Calculated properties

Within r²SCAN, missing O atom near the interface of a Si4O5N2 film on Si(001) (2-coordinated site (all Si) in amorphous Si4O5N2, 4.7 Å away from interface 1) (remark: one site in one model; the defect moves or rebonds away from this site; its rebonding leaves an atom further out short of a bond; the same calculation in HSE06 missed its lab check) is found to have an ε(+1/0) − E_VBM, Si of 0.10 eV.